Computed values

w-AlN:Gd with Gd at 8.33% of cation sites, (0001) film at +1% biaxial strain, one quasi-random Al44Gd4N48 cell, uniform polarization reversal through the layered hexagonal structure | r2SCAN+rVV10 (remark: 4f levels left out) | average volume per cation in the transition-state structure: 19.95 Å3 | saddle-point c/a ratio: 1.406 | computed bandgap (at the transition state): 2.9 eV
Co (0001), bare, MoO2Cl2 adsorbed on a full inhibitor layer of acetylacetone (enol) (bound by Hacac → C5H7O2* + ½ H2; 2.7 per nm²), less one molecule per cell,, 1.47 nm² cell | transition-state theory on rev-vdW-DF2//r2SCAN+rVV10 (remark: not checked against measurements; with estimated vibrations) | activation energy of non-dissociative desorption at 400 °C (Arrhenius): 1.92 eV | log10 of the molecular desorption rate constant in s⁻¹ at 250 °C: -1.3 | log10 of the molecular desorption rate constant in s⁻¹ at 400 °C: 2.9 | log10 of the molecular desorption rate constant in s⁻¹ at 550 °C: 5.4
N on O's site in amorphous In-Ga-Zn oxide (In:Ga:Zn = 3:1:1), at an O site originally bonded to Zn at 1.91 Å, Zn at 1.94 Å, In at 2.10 Å, Fermi level at the conduction band minimum, against ½N2 and ½O2 | HISS (remark: a learned potential made the glass; not checked against measurements, and a related check on crystals missed; a single hole may be bound too weakly; one site in one model; may include the glass's own relaxation) | formation energy in charge state 0: 4.44 eV
isolated Ni atom on suspended defect-free single-layer 2H-WSe₂, strained 2% biaxially in tension, where it lands, in a periodic sheet of 81 atoms | HSE06+rVV10 on r2SCAN+rVV10 geometries | highest occupied eigenvalue aligned to the electrostatic vacuum potential on the atom's side: -5.61 eV | lowest unoccupied molecular orbital (LUMO) energy with respect to the vacuum on the atom's side of the sheet: -3.89 eV
monoclinic HfO₂ (space group P2₁/c, No. 14), Al atom occupying a Hf lattice site complexed with a N atom occupying an O lattice site, charge +1, spin 1/2, on the O site with 3 Hf at a mean 2.08 Å, about C1 symmetry, nucleus: O with 1 N at 1.37 Å and 2 Hf at 2.06 to 2.18 Å, 1.37 Å from the atom with the most spin | DFT-HSE06 (remark: this charge is never the stable one) | isotropic part of the ¹⁷O hyperfine tensor: -18.3 MHz | A_dip(¹⁷O) (A∥ = A_iso + 2A_dip): -30.4 MHz | nuclear quadrupole coupling constant of ¹⁷O: -10.8 MHz | quadrupolar asymmetry parameter ηQ: 0.11 | spin density integrated over the atom's Voronoi cell: 0.166 electrons | net s-electron spin within the atom's projector augmented-wave sphere: 0.003 electrons
reaction N2* → 2 N* on Si-terminated CoSi2(111) precovered with 16.1 Si per nm², 1.12 nm² cell | optB88-vdW//rev-vdW-DF2 (remark: the same calculation in rev-vdW-DF2 missed its lab check on clean surfaces' barriers; the surface itself rearranges) | barrier height from the adsorbed reactant to the transition state: 1.54 eV | transition-state energy referenced to the vapour-phase reactant: 1.43 eV | ETS(covered) − ETS(clean), both relative to the gas phase: -0.57 eV
cubic O₃Y₂, vacancy on the O sublattice, charge +1, spin 1/2, about C1 symmetry, nucleus: Y with 5 O at 2.17 to 2.27 Å, 4.23 Å from the atom with the most spin | DFT-HSE06 | spin density integrated over the atom's Voronoi cell: 0.175 electrons | net s-electron spin within the atom's projector augmented-wave sphere: 0.008 electrons | p-projected spin magnetization within the atom's PAW sphere: 0.035 electrons | d-projected spin magnetization within the atom's PAW sphere: 0.032 electrons | atomic f spin population ρf (PAW sphere): 0.003 electrons
Tc–Os pair (neutral atoms, isolated), lowest electronic state found, relative to the separate atoms | scalar-relativistic ωB97M-V (remark: not checked against measurements; lacks spin-orbit coupling, which matters here) | V(r = 1.1 Å): 136.9 eV | V(r = 1.2 Å): 80.67 eV | V(r = 1.3 Å): 46.30 eV | V(r = 1.4 Å): 25.37 eV | V(r = 1.5 Å): 12.84 eV | V(r = 1.6 Å): 5.527 eV
adlayer of CH₃C on the Al termination of RuAl(100), 1.07 nm² cell | optB88-vdW//rev-vdW-DF2 (remark: not checked against measurements) | average formation energy per adsorbate at a coverage of 7.4 nm⁻², relative to gas-phase CH₄ and H₂: 2.70 eV | average formation energy per adsorbate at a coverage of 8.4 nm⁻², relative to gas-phase CH₄ and H₂: 2.74 eV
the gas-phase dissociative ionization e⁻ + TaBr5 → TaBr4 + Br⁺ + 2 e⁻ | CCSD(T)//ωB97X-D3(BJ) (remark: not checked against measurements) | thermodynamic threshold (T = 0 K): 14.46 eV
Y:Hf₀.₅Zr₀.₅O₂, tetragonal P42/nmc, 6.25% cation-site substitution with 1.56% compensating and 3.12% additional uncompensated O-site vacancies, stress-free, one quasi-random Hf15Zr15Y2O61 cell | r2SCAN+rVV10 | effective coordination number of O: 3.4 | d_mean(O), bond length: 2.155 Å
Os (space group P6₃/mmc, No. 194), substitutional Al impurity | RPBE on r2SCAN geometries (remark: not checked against measurements) | solution energy of Al relative to bulk Al: -0.10 eV
CF₂ adsorbed on Si(100)-(2×1) with one OH and one H per dimer, all OH on the same side of the row, coverage 0.85 per nm², intact | r2SCAN+rVV10 (remark: at best metastable, as a reacted form is lower in r2SCAN+rVV10) | shortest non-bonded adsorbate C to surface H distance: 1.93 Å | largest change in C-F bond length on adsorption: -0.007 Å
gadolinium-doped ZrO₂ in the polar Pca2_1 phase, Gd on 6.25% of cation sites with compensating V_O on 1.56% of O sites, stress-free, one quasi-random Zr30Gd2O63 cell | r2SCAN+rVV10 | theoretical density: 6.124 g/cc | effective polar phonon frequency: 288 cm-1
reaction SiF(NHSiH₃)₃ + NH₂OH → SiF(ONH₂)(NHSiH₃)₂ + SiH₃(NH₂) in aqueous solution, undissociated molecules at 1 mol/L in pure water, no explicit solvent | LC-ωPBE-D3(BJ)/SMD//B3LYP-D4 (remark: checked against only a few measurements) | Gibbs free energy change for the reaction at 25 °C: -12.7 kJ/mol
pristine W(110) after an uptake of 1.2 F atoms nm⁻², recoil ejection of F from the surface, kick along the outward normal to the F atom, which has 2 F-W bonds to the surface and is outermost, 0.85 nm² cell at 0 K, one trajectory after a recoil of 5.294 eV | r2SCAN molecular dynamics (remark: the fragment may still share charge with the slab where its flight was stopped) | highest force resisting the escape of F from the surface: 2.85 eV/Å | upward shift of the fluorine atom where the force is largest: 0.62 Å | outgoing angle θ_out measured from the normal as the F gets clear of the surface: 0 ° | lateral kinetic energy of the F atom as it clears the surface: 0.00 eV | instantaneous kinetic energy of the substrate atoms as the F breaks clear: 0.08 eV | largest displacement of any substrate atom when the fluorine atom breaks free of the surface: 0.05 Å
Ir(111) with 1.0 Br per nm² on its terrace, etch step *Ir + *Br → IrBr(g) (the Ir is an adatom, and takes Br from the terrace), 1.02 nm² cell | r2SCAN+rVV10 (remark: not checked against measurements; the open-shell product is less sure) | largest cumulative energy rise from any state to a later one on the reaction and desorption pathway: 5.45 eV
amorphous indium gallium zinc oxide with an atomic ratio of In:Ga:Zn = 2:3:1, O atom (bonded to 1 In and 2 Ga; 2.77 Å from the defect) at interstitial H (charge -1; as a hydroxyl; nearest metals Ga at 2.3 Å, Ga at 2.4 Å, Ga at 2.5 Å, In at 2.5 Å and In at 2.8 Å) | DFT-r2SCAN (remark: such values missed their lab check; a learned potential made the glass; it may ionize in a larger cell; metals trap two of the electrons, and in HSE06 such forms are almost never as stable as charge +1) | ¹⁷O C_Q: 4.78 MHz | ηQ: 0.26
clean SnO₂(110) (rutile), reaction Sn(acac)* + Hacac(g) → Sn(acac)2* + H* (on O) at a top Sn atom (originally bonded to 5 O), 1.29 nm² cell | r2SCAN+rVV10 (remark: not checked against measurements; a state may be metastable; sensitive to the slab's thickness) | ΔE_uptake of the ligand: -0.22 eV
hexagonal La₂O₃, Ta atom occupying a La lattice site | DFT-HSE06 (remark: spin-orbit coupling matters here, and is left out; less sure for a partly filled d or f shell; r2SCAN misplaces the host's 4f levels; the host's gap may be too narrow) | (+2/0) transition level above the valence band: 4.31 eV | (+2/0) transition level below the conduction band: 0.96 eV | (0/−2) transition level above the valence band: 4.71 eV | (0/−2) transition level below the conduction band: 0.56 eV
amorphous indium gallium zinc oxide with an atomic ratio of In:Ga:Zn = 10:1:1, O atom (bonded to 4 In; 3.00 Å from the defect) at an O vacancy holding one H (charge +1; as H on metal; the missing O was bonded to 3 In; nearest metals In at 1.9 Å, In at 2.2 Å, In at 2.8 Å, In at 3.3 Å and In at 3.6 Å) | DFT-r2SCAN (remark: not checked against measurements; a learned potential made the glass; without the cell's charged background, about 0.2 eV higher per unit of positive charge; with the core hole its sign may differ) | initial-state O 1s core-level binding energy shift relative to the O average in the defect-free film: 0.41 eV | initial-state O 1s core-level binding energy shift relative to the same atom in the defect-free structure: 0.35 eV
pristine AlN(101̄0), surface Al atom (bonded to 3 N, and to O of the adsorbate; level with the adsorbate-free surface's top heavy atom; one of 2 alike) beside reacted HCOOH (split into CHO2 (on Al) and H (on N)), coverage 1.08 per nm² | HSE06 ΔSCF on r2SCAN+rVV10 geometries (remark: its lab check passed, but had no case like this; its calibration, in a metal, may not carry over; other products may be lower) | Al 2p3/2 core ionization energy (relative to the vacuum level of the surface with no adsorbate, calibrated using one experimental peak): 77.85 eV
gas-phase oxidative addition Ru(dmbd)(CO)2 + Si2H6 → Ru(SiH3)2(dmbd)(CO)2, dmbd: 2,3-dimethylbutadiene | ωB97M-V//ωB97X-D3(BJ) (remark: this method missed its lab check on transition metals' reaction enthalpies; the bond is only partly broken in the product) | reaction enthalpy ΔHr (298 K): -153.9 kJ/mol | ΔGr at 1 bar and 100 °C: -80.3 kJ/mol | ΔGr at 1 bar and 200 °C: -60.6 kJ/mol | ΔGr at 1 bar and 300 °C: -41.2 kJ/mol | ΔGr at 1 bar and 400 °C: -21.9 kJ/mol
HfO₂/GaAs(110), O atom (bonded to 3 Hf at 2.06 to 2.10 Å; 4.2 Å into the amorphous HfO2 from the interface) in a stack | r2SCAN ΔSCF on HSE06 geometries (remark: atoms' shifts narrowly missed their lab check; one small model of the interface) | O 1s chemical shift from the average binding energy in the bulk-like region of the amorphous HfO₂: 0.39 eV